Simulation summary

Within r²SCAN+rVV10, triclinic C$_{11}$H$_{11}$BrS$_3$Si in P-1 is found to have a bromine 4p occupation number per atom of 5.1 and an occupied Br 4p band center relative to the valence band maximum of -3.04 eV. Within r²SCAN+rVV10, monoclinic KMnPaSe$_4$ in P2$_1$/m is found to have an occupied Pa 5f band center relative to the valence band maximum of -1.72 eV, a selenium 4p occupation number per atom of 4.6 and an occupied Se 4p band center relative to the valence band maximum of -2.71 eV. orthorhombic Ce$_2$PuTaN$_5$ in Cmc2$_1$ was studied in DFT-r2SCAN, where its Ce spin moment magnitude (with SOC) equals 0.77 μB, its Pu spin moment magnitude (with SOC) equals 3.55 μB and its total spin magnetic moment with spin-orbit coupling equals 5.80 μB per formula unit. Within DFT-HSE06, hexagonal Ba$_2$Cu$_2$AsP in P-6m2 is found to have a calculated bandgap energy of 0.00 eV.